Computed values

formula	case	method	d_min(H_molecule–Mo_surface) [Å]	height of the precursor's Mo relative to the undisturbed layer's topmost non-H atom [Å]	total Bader charge of the adsorbed molecule [e]
bare Mo(110)	Mo(C6H6)2 adsorbed on a full inhibitor layer of acetylacetone (enol) (bound by Hacac → C5H7O2* + ½ H2; 3.3 per nm²), less one molecule per cell,, 1.54 nm² cell	r2SCAN+rVV10	2.91	2.7	0.15